Computed values

HfPt2S4SeTe (Cm, no. 8) by r2SCAN+D3(BJ) → energy relative to the composition-weighted average of HfPt2Se5Te and HfPt2S5Te in their Cm forms -17.30 meV per atom